Chevrel-phase NdMo6S8: theory against experiment

### Lattice constant a
| source | value | notes |
|---|---|---|
| DFT-PBEsol | 8.99 Å | calculated |
| measured | 9.1 Å | rhombohedral, hexagonal axes |

### Band gap
| source | value | notes |
|---|---|---|
| DFT-PBEsol | 0.00 eV | calculated |
| measured | 0 eV | Chevrel phase, a metal, no gap |

### Lattice constant c
| source | value | notes |
|---|---|---|
| DFT-PBEsol | 11.41 Å | calculated |
| measured | 11.42 Å | rhombohedral, hexagonal axes |